We ran hybrid DFT (HSE06) on the orthorhombic Ga2Na2GeSe6(1 0 0) surface (space group Fdd2) (outermost layer Se, subsurface Ge, from the bulk band edges) and found that its ionization potential is 6.93 eV.